Simulation summary

EuBeAsF (space group R-3m, No. 166) by r2SCAN -> formation energy -1.98 eV/atom
LiBiZrF8 (space group I-4, No. 82) by BEEF-vdW -> magnetic moment 0.00 μB/atom